{"compound": "tetragonal In3CuP2Te2(001) slab", "space_group": "P-4m2", "method": "r²SCAN+rVV10", "semilocal electron affinity [eV]": 4.25, "semilocal ionisation energy [eV]": 4.71}
{"compound": "hexagonal Ga4GeC4(0001) slab", "space_group": "P63mc", "method": "r²SCAN+rVV10", "semilocal electron affinity [eV]": 2.36, "semilocal ionisation energy [eV]": 3.32}